Computed values

Within r2SCAN+rVV10, a surface O atom (bonded to Si, and to C of the adsorbate; 1.9 Å below the adsorbate-free surface's top heavy atom) beside reacted hexafluorobutadiene (inserted into a surface Si-O bond) on dried non-crystalline SiO2 with strained, surface-exposed Si and free OH at an areal density of 1.4 nm⁻² (coverage 0.69 per nm²) (remark: one small patch, and a learned potential made the glass; the surface is metastable, as it has a lower form; other products may be lower) is found to have a bond length O-Si of 1.65 Å and a bond length O-C (to the adsorbate) of 1.35 Å.